DFT results

| Compound | Symmetry | Functional | Result |
|---|---|---|---|
| FeNiSi | Pnma | r²SCAN | EFG tensor eigenvalue Vzz for Fe -3.96 ×10²¹ V/m²; Fe quadrupolar asymmetry parameter ηQ 0.08; EFG tensor eigenvalue Vzz for Ni -0.41 ×10²¹ V/m²; Ni quadrupolar asymmetry parameter ηQ 0.89; Ni quadrupolar coupling constant CQ (absolute value) 1.59 MHz; position of the highest-frequency peak in the nickel NQR spectrum 0.896 MHz |
| YScAu₄Zn₂ | R3̄m | r²SCAN | EFG tensor eigenvalue Vzz for Y -1.61 ×10²¹ V/m²; Y quadrupolar asymmetry parameter ηQ 0.00; EFG tensor eigenvalue Vzz for Sc -0.42 ×10²¹ V/m²; Sc quadrupolar asymmetry parameter ηQ 0.00; Sc quadrupolar coupling constant CQ (absolute value) 2.23 MHz; position of the highest-frequency peak in the scandium NQR spectrum 0.478 MHz |
| YAuAl₄Si₂ | R3̄m | r²SCAN | EFG tensor eigenvalue Vzz for Y 0.61 ×10²¹ V/m²; Y quadrupolar asymmetry parameter ηQ 0.00; EFG tensor eigenvalue Vzz for Si -1.25 ×10²¹ V/m²; Si quadrupolar asymmetry parameter ηQ 0.00 |
| PaBrCl3 | C2/m | r2SCAN+rVV10 | EFG tensor eigenvalue Vzz for Br 12.0 ×10²¹ V/m²; Br quadrupolar asymmetry parameter ηQ 0.74; Br quadrupolar coupling constant CQ (absolute value) 89.5 MHz; position of the highest-frequency peak in the bromine NQR spectrum 48.6 MHz |
| CaFe₃O₅ | Cmcm | r2SCAN+U | EFG tensor eigenvalue Vzz for Ca 2.64 ×10²¹ V/m²; Ca quadrupolar asymmetry parameter ηQ 0.14; Ca quadrupolar coupling constant CQ (absolute value) 2.60 MHz; position of the highest-frequency peak in the calcium NQR spectrum 0.556 MHz |
| SrCr₃O(PO₄)₃ | P2₁/m | r2SCAN+U | EFG tensor eigenvalue Vzz for Sr 4.82 ×10²¹ V/m²; Sr quadrupolar asymmetry parameter ηQ 0.93; Sr quadrupolar coupling constant CQ (absolute value) 35.6 MHz; position of the highest-frequency peak in the strontium NQR spectrum 5.49 MHz |
| SrGa₂Se₄ | I422 | r2SCAN+rVV10 | EFG tensor eigenvalue Vzz for Sr 1.57 ×10²¹ V/m²; Sr quadrupolar asymmetry parameter ηQ 0.00; Sr quadrupolar coupling constant CQ (absolute value) 11.6 MHz; position of the highest-frequency peak in the strontium NQR spectrum 1.93 MHz; EFG tensor eigenvalue Vzz for Ga 1.27 ×10²¹ V/m²; Ga quadrupolar asymmetry parameter ηQ 0.92 |
| HgZrF6 | Fm-3m | r²SCAN | EFG tensor eigenvalue Vzz for Hg 0.00 ×10²¹ V/m²; EFG tensor eigenvalue Vzz for Zr 0.00 ×10²¹ V/m²; EFG tensor eigenvalue Vzz for F 8.15 ×10²¹ V/m²; F quadrupolar asymmetry parameter ηQ 0.00 |